Task: estimate the r2SCAN+rVV10 result for Ba₃SiO (C2/m).
Answer: closest Si–Si contact distance 2.46 Å and nearest-neighbour bond length d(Ba–O) 2.51 Å

Task: estimate the RPA+ on HSE06's orbitals result for As interstitial migration in cuprite cuprous oxide (q=-1) (remark: The lowest form's or the saddle's largest moves, in the smaller cell and then in HSE06, add up to over 0.8 Å, so HSE06's value is less sure; this method missed its lab check).
Answer: barrier to long-range migration in 3D 0.82 eV

Q: What does r2SCAN with HSE06 band edges give for Al on Si's site in Cu2MgSiSe3S (Cm) (in the growth that favours it most)?
A: The defect formation energy at mid-gap is 0.01 eV.

Task: estimate the r2SCAN with HSE06 band edges result for Si replacing B in BiSc(BO₃)₂ (R3̄) (at the chemical potential limit most favorable to the defect).
Answer: defect formation energy at mid-gap 2.52 eV

Task: estimate the r2SCAN with HSE06 band edges result for Ti on the Mg site in Cu₂MgTiS₄ (I4̄2m) (at the chemical potential limit most favorable to the defect).
Answer: energy of formation for net charge +2 with the electron chemical potential at the VBM -0.28 eV, energy of formation for net charge +1 with the electron chemical potential at the VBM 0.45 eV, energy of formation for net charge 0 with the electron chemical potential at the VBM 1.98 eV, energy of formation for net charge -1 with the electron chemical potential at the VBM 3.86 eV and energy of formation for net charge -2 with the electron chemical potential at the VBM 6.18 eV

Task: estimate the DFT-r2SCAN result for the (100) surface plane of SrMg₂Ir (Cmcm) (outermost layer SrMg₂Ir, subsurface SrMg₂Ir).
Answer: E_surf 0.99 J m⁻²

Q: What does DD-RSH-CAM give for N on the Si site in Ba₂Si₅N₈ (Pmn2₁) (Wyck. 2a, frac. coords. 0 0.95 0.69) (remark: further charges may be stable)?
A: The (+1/0) thermodynamic transition level above the valence band edge is 1.39 eV, the (+1/0) thermodynamic transition level below the conduction band edge is 3.52 eV, the (0/-1) thermodynamic transition level above the valence band edge is 3.77 eV and the (0/-1) thermodynamic transition level below the conduction band edge is 1.14 eV.

Task: estimate the DFT-r2SCAN result for the (001) surface plane of Sc₂RuInC (P4/mmm) (outermost layer Sc₂C, subsurface RuIn).
Answer: work function 3.74 eV

Task: estimate the DFT-r2SCAN result for a random alloy of Mg1.762Mn0.238Si (Fm-3m).
Answer: average first-neighbour Mg–Si interatomic distance 2.73 Å and average first-neighbour Mn–Si interatomic distance 2.67 Å

Task: estimate the DFT-HSE06 result for Ni replacing Ge in Ge₂ON₂ (Cmc2₁).
Answer: (+1/0) thermodynamic transition level above the valence band edge 0.82 eV, (+1/0) thermodynamic transition level below the conduction band edge 3.62 eV, (0/-1) thermodynamic transition level above the valence band edge 1.33 eV, (0/-1) thermodynamic transition level below the conduction band edge 3.11 eV, (-1/-2) thermodynamic transition level above the valence band edge 3.30 eV and (-1/-2) thermodynamic transition level below the conduction band edge 1.13 eV

Q: What does DFT-r2SCAN give for the (112) surface plane of CrTaF₆ (I4/mmm) (outermost layer half a layer of F, subsurface F)?
A: The Δz of surface F (positive away from the slab center) is -0.07 Å.

Task: estimate the DFT-HSE06 result for Ge on Si's site next to interstitial H in beta-Si3N4 (P63/m) (remark: some electrons of Ge_Si–H_i(-3) may be the host's own).
Answer: total spin moment for q = -3 0 μB

Task: estimate the DFT-r2SCAN result for the (001) surface plane of Ag₃AsS₄ (silver thioarsenate) (I4̄2m) (outermost layer half a layer of Ag, subsurface 2 S).
Answer: calculated electronic band gap of the surface 0.77 eV

Q: What does r2SCAN with HSE06 band edges give for Li on Pb's site in cerussite (PbCO3) (Pnma) (remark: further charges may be stable)?
A: The ZPL energy for electron capture by the 0 charge state is 3.33 eV, the structural relaxation energy after a defect of charge 0 captures an electron is 1.32 eV, the mean phonon energy Eph for capture of an electron by the 0 charge state is 61 meV, the classical electron capture barrier ΔEb (initial charge 0) is 0.76 eV, the luminescence peak if a centre of charge 0 captures an electron radiatively is 2.01 eV and the full width at half maximum of the emission band at 300 K for electron capture at charge 0 is 0.74 eV.

Q: What does r2SCAN+rVV10 give for a small electron polaron in ordered GeTe₀.₈₇₅Se₀.₁₂₅ (R3m) (remark: no self-trapped carrier was found)?
A: The self-trapping energy is 0.00 eV.

Q: What does PBE0 give for the Al-Ge pair (Al_Y–Ge_Y) in cubic yttrium oxide (Ia3̄)?
A: The (+2/+1) thermodynamic transition level above the valence band edge is 1.31 eV and the (+1/-1) thermodynamic transition level above the valence band edge is 3.98 eV.

Q: What does r2SCAN with HSE06 band edges give for Ga replacing Ti in K₂TiO₃ (potassium metatitanate) (Cmcm)?
A: The (0/-1) thermodynamic transition level above the valence band edge is 1.98 eV and the (0/-1) thermodynamic transition level below the conduction band edge is 3.21 eV.

Task: estimate the DFT-r2SCAN result for a neutral Se vacancy in Mo15Se19 (R-3c) (site 12c at 0 0 0.05, Se-rich).
Answer: formation energy 2.52 eV

Task: estimate the DFT-HSE06 result for the (001) surface of CrSb(PO4)2 (P21/m) (ending in O over P, from the bulk band edges).
Answer: CBM depth below vacuum 6.52 eV

Task: estimate the DFT-r2SCAN result for the (112̄) surface plane of La₅Nb₂O₁₂ (C2/m) (outermost layer O, subsurface NbO₄, from the bulk band edges).
Answer: CBM depth below vacuum 2.17 eV

Task: estimate the DFT-HSE06 result for the Sb-vacancy pair (Sb_Ge–Va_Ge) in tetragonal germanium dioxide (remark: the host may rearrange around Sb_Ge–v_Ge(0)).
Answer: (0/-2) thermodynamic transition level above the valence band edge 1.47 eV and (0/-2) thermodynamic transition level below the conduction band edge 2.26 eV

Task: estimate the r2SCAN+rVV10 result for MnH₂C₆O₄S (C2/c).
Answer: magnetic moment per atom 0.00 μB/atom

Q: What does r2SCAN with HSE06 band edges give for interstitial O in ZrO2 (Pca21) (in the growth that favours it most)?
A: The defect formation energy at mid-gap is 1.48 eV.

Q: What does r2SCAN with HSE06 band edges give for Li replacing Zn in ZnS (zinc sulfide) (P3m1) (Wyckoff position 1b at (1/3, 2/3, 0.13)) (remark: further charges may be stable)?
A: The number of singly occupied orbitals in the 0 charge state is 1 and the number of singly occupied orbitals in the -1 charge state is 0.00.